First-principles data

compound & symmetry & theory & result \\
\hline
Ti5TaSb2 & P-4m2 & DFT (r2SCAN) & sizes of spin moments (with spin-orbit coupling, Ti) 0.62 μB; net spin moment (with spin-orbit coupling) 4.40 μB per formula unit \\
CoKIO6 & P312, #149 & DFT (r2SCAN) & sizes of spin moments (with spin-orbit coupling, Co) 0.75 μB \\
Tl3CeTe3 & P21/m & r2SCAN+rVV10 & sizes of spin moments (with spin-orbit coupling, Ce) 1.04 μB \\
EuSrRaSbO6 & C2/c, #15 & DFT (r2SCAN) & sizes of spin moments (with spin-orbit coupling, Eu) 5.88 μB; net spin moment (with spin-orbit coupling) 5.97 μB per formula unit \\
CoSrPoO5 & C2/c, #15 & r2SCAN+U & sizes of spin moments (with spin-orbit coupling, Co) 2.45 μB \\
RuVNbTa & F-43m, #216 & DFT (r2SCAN) & sizes of spin moments (with spin-orbit coupling, Nb) 0.16 μB; sizes of spin moments (with spin-orbit coupling, V) 0.90 μB; net spin moment (with spin-orbit coupling) 0.76 μB per formula unit \\
Ir2UGd & P2_1/m, #11 & DFT (r2SCAN) & sizes of spin moments (with spin-orbit coupling, Gd) 7.06 μB; sizes of spin moments (with spin-orbit coupling, U) 1.40 μB; sizes of spin moments (with spin-orbit coupling, Ir) 0.14 μB; net spin moment (with spin-orbit coupling) 8.75 μB per formula unit \\
Al2Ir2CoFeV2 & P-4m2, #115 & DFT (r2SCAN) & sizes of spin moments (with spin-orbit coupling, V) 0.50 μB; sizes of spin moments (with spin-orbit coupling, Fe) 2.33 μB; sizes of spin moments (with spin-orbit coupling, Co) 1.62 μB; net spin moment (with spin-orbit coupling) 0.34 μB per formula unit \\